Computed values

[PBE0-D3(BJ)//ωB97X-D3(BJ)] gas-phase dissociative electron attachment e⁻ + Mo(EtCp)(CO)(NO) → Mo(EtCp)(CO) + NO⁻ (remark: not checked against measurements): Eth (thermochemical, 0 K) = 3.14 eV
[HSE06 on r²SCAN geometries] amorphous multicomponent oxide with In, Ga and Zn cations in a mole ratio of 2:1:1, interstitial H (charge 0; as H on metal; nearest metals Zn at 1.7 Å, In at 2.1 Å, Zn at 2.6 Å, In at 2.8 Å and In at 3.0 Å) (remark: not checked against measurements; a learned potential made the glass; the structure isn't a minimum in HSE06; this form is never the stable one in HSE06): standard deviation of the full EPR spectrum due to In, Ga and H hyperfine splittings = 22.9 mT, rms EPR linewidth ΔB_rms (whole pattern, In, Ga and H hyperfine structure, top-contributing nucleus left out) = 15.6 mT, unpaired-spin participation ratio relative to the cell size (about 170 atoms) = 0.042
[r2SCAN] interstitial H in amorphous In-Ga-Zn oxide (In:Ga:Zn = 4:1:1), 174-atom sample no. 4, Fermi level at the conduction band minimum, against ½H2 (remark: a learned potential made the glass; not checked against measurements; the trap may ionise in a larger cell; includes a lasting rearrangement of the glass): energy of formation at the most favourable site as a hydroxyl group with two neighbouring trapped electrons (charge -1) = 0.45 eV
[rev-vdW-DF2//r²SCAN+rVV10] initially clean Cu(111) after adsorption of 27.3 F atoms per nm², removal of one surface atom as Cu(g), A = 0.66 nm² per surface cell (remark: not checked against measurements; a rebuilt layer, which a real surface needn't reach; an upper bound; its electronic state is in doubt): E_rem, lowest value among the sites found, any ligands sourced from the surface = 4.04 eV
[LDA] charge-compensated Dy-doped tetragonal Hf0.5Zr0.5O2 (P42/nmc) with Dy on 6.25% of cation sites and vacancies on 1.56% of O sites, fully relaxed Hf15Zr15Dy2O63 supercell, one special quasi-random structure (remark: not checked against measurements): shortest pseudocubic lattice parameter = 5.033 Å, middle pseudocubic lattice parameter = 5.046 Å, longest pseudocubic lattice parameter = 5.089 Å
[HISS] W-for-Ga substitution with extra H near the interface of a-SiO2 capping a-InGaZnO4 (model 2), a-InGaZnO4 side of interface 1, d = 2.5 Å (remark: one site in one model; the glass itself may hold the carrier; the passivant doesn't stay bonded at the defect; includes a wider rearrangement of the stack; an unsure charge correction; its depth differs with its charge; the same calculation in HSE06 missed its lab check): trap energy ET − EV for the +4/+2 transition, with respect to the a-InGaZnO4 valence band = 3.35 eV, trap energy ET − EV for the +2/+1 transition, with respect to the a-InGaZnO4 valence band = 3.32 eV
[transition-state theory on rev-vdW-DF2//r²SCAN+rVV10] pristine Mo(110), reaction C5H13O2Si* → C3H7* + C2H6O2Si* at a full inhibitor layer of trimethoxy(propyl)silane (bound by Si(nPr)(OMe)3 → SiC5H13O2* + CH2O* + ½ H2; 2.0 per nm²), slab cell with a surface area of 1.54 nm² (remark: r2SCAN+rVV10 missed its lab check on layers' densities and losses; a higher saddle may lie on the way; other bonds change too; the product can fall back, so it assumes a further step that takes 1 s; the products may lie far above their lowest places): log₁₀ of the net reaction rate per surface site (s⁻¹) at 150 °C, side reactions ignored = -3.4, log₁₀ of the net reaction rate per surface site (s⁻¹) at 250 °C, side reactions ignored = -2.8, log₁₀ of the net reaction rate per surface site (s⁻¹) at 350 °C, side reactions ignored = -2.3, log₁₀ of the net reaction rate per surface site (s⁻¹) at 450 °C, side reactions ignored = -2.0
[transition-state theory on r²SCAN+rVV10] bare TiN(100), reaction RuCp2 → C10H9Ru* + H* (by C-H scission, on the surface's metal atoms; RuCp2 = bis(cyclopentadienyl)ruthenium) at a full inhibitor layer of acetylacetone (enol) (bound by Hacac → C5H7O2* + ½ H2; 3.4 per nm²), 1.78 nm² cell, gas at 10 Pa (remark: not checked against measurements; from a constrained structure, not a true saddle; the final products' energy is unknown; with estimated vibrations): log₁₀ of the net reaction rate per surface site (s⁻¹) at 150 °C, side reactions ignored = -59.2, log₁₀ of the net reaction rate per surface site (s⁻¹) at 250 °C, side reactions ignored = -47.8, log₁₀ of the net reaction rate per surface site (s⁻¹) at 350 °C, side reactions ignored = -40.1
[HSE06 ΔSCF on r²SCAN geometries] low-density a-InGaZnO4 (ρ = 5.53 g/cm³), Ga atom (neighbours O at 1.84, 1.84, 1.89, 1.98 and 2.15 Å; nearest metal Zn at 3.03 Å; 2.56 Å from the defect) at interstitial H (charge +1; as a hydroxyl; nearest metals Zn at 2.4 Å, Ga at 2.6 Å, Ga at 2.6 Å, In at 3.1 Å and Zn at 3.2 Å) (remark: not checked against measurements; a learned potential made the glass; without the cell's charged background, about 0.2 eV higher per unit of positive charge): Ga 2p core-level shift (CLS) from the mean Ga binding energy in the pristine film = -0.07 eV
[RPBE on r²SCAN geometries] In at an Ru site in a-Ru50Ta50, average over sites (remark: not checked against measurements; a learned potential made the glass; only 2 sites gave a value): E_sub (vs. bulk In and bulk Ru) = 1.15 eV
[LC-ωPBE-D3(BJ)/SMD//B3LYP-D4] the aqueous cleavage of the Si-O bond of Si(CH3)3-OSi(OH)3 (a cluster model of a silylated oxide or low-k film) by water (helped by NH4⁺), 3 further explicit waters, etchant at 1 mol/L, direct path with no adduct (remark: this method missed its lab check): Gibbs free energy of the reactant complex relative to the separated reactants at 25 °C = 21.9 kJ/mol, relative free energy of the TS (Si-O formation, Si-O cleavage and 2 H transfers, separated reactants = 0, 25 °C) = 130.7 kJ/mol, ΔGPC relative to isolated reactants (T = 25 °C) = 36.7 kJ/mol
[optB88-vdW//r²SCAN+rVV10] pristine Ru(0001), reaction benzotriazole → C6H5N3* (with its ring open), slab cell with a surface area of 1.01 nm² (remark: r2SCAN+rVV10 missed its lab check on barriers): energy barrier with respect to the adsorbed state = 0.12 eV, apparent barrier (transition state vs. separated reactants) = -2.34 eV
[r2SCAN] amorphous indium zinc oxide with an atomic In:Zn ratio of 1:5, O atom (bonded to 1 In and 3 Zn; 2.55 Å from the defect) at an O vacancy (charge +2; the missing O was bonded to 4 Zn; nearest metals Zn at 2.0 Å, Zn at 2.4 Å, Zn at 2.4 Å, Zn at 2.5 Å and Zn at 3.2 Å) (remark: not checked against measurements; a learned potential made the glass; includes a lasting rearrangement of the glass; without the cell's charged background, about 0.2 eV higher per unit of positive charge; with the core hole its sign may differ): initial-state O 1s core-level shift (CLS) from the mean O binding energy in the defect-free film = 0.28 eV, initial-state O 1s core-level binding energy shift relative to the same atom in the defect-free structure = 0.30 eV
[r²SCAN+rVV10] trivalent Si center back-bonded to two Si atoms and one O atom near the interface of Si(001)/SiO2/HfO2, 0.5 Å into the Si from interface 4, the lower (001) face of Si against SiO2, total charge 0, reaction: Si-H + NH3 → Si-NH2 + H2 (remark: one path at one site in one model; not checked against measurements): forward reaction barrier = 2.72 eV
[transition-state theory on r²SCAN+rVV10] amorphous MoO3 with 4.1 OH per nm² (a model of molybdenum's native oxide), carrying the product of O-H* + MoO2Cl2 → O-MoO2Cl* + HCl, reaction MoO2Cl* + H2 → MoHO2* + HCl, 1.46 nm² cell, gas at 10 Pa (remark: not checked against measurements; an approximate top, which may be no true saddle; one patch of a glass that a learned potential made; the precursor's own reaction is doubtful; with estimated vibrations): log₁₀ of the net reaction rate per surface site (s⁻¹) at 150 °C, side reactions ignored = -12.0, log₁₀ of the net reaction rate per surface site (s⁻¹) at 250 °C, side reactions ignored = -9.2, log₁₀ of the net reaction rate per surface site (s⁻¹) at 350 °C, side reactions ignored = -7.3, log₁₀ of the net reaction rate per surface site (s⁻¹) at 450 °C, side reactions ignored = -5.9
[ωB97M-V//ωB97X-D3(BJ)] gaseous AlMe2(NEt2), name: (diethylamido)dimethylaluminium: change in cation energy upon geometry optimization from the neutral structure = -0.49 eV